According to DFT-HSE06, Cs3 O4 P1 (space group Pnma) has a computed Eg (direct) of 5.19 eV.